First-principles data

| Compound | Symmetry | Method | Remark | Formation energy [eV per atom] |
|---|---|---|---|---|
| GdRh₃Pd₂ | P6₃22 | PBE+U | - | -0.28 |
| Mn2CoPt2Fe3 | Amm2 | r²SCAN | - | -0.30 |
| In₂AsSb₂P₅ | I4̄m2 | OFR2 | - | 0.16 |
| NbW₈ | I4/mmm | MACE-MPA-0 (machine-learned potential) | - | -0.04 |
| Y₂NiZn | P2₁/m | PBEsol | - | -0.37 |
| Mn₂Au₄Pd₃ | C2/m | r²SCAN | not the ground state | -0.33 |
| PtIr₂NiGe₄ | Pm | r²SCAN | - | -0.40 |
| In₂Ge | Fm3̄m | vdW-DF-cx | - | 0.11 |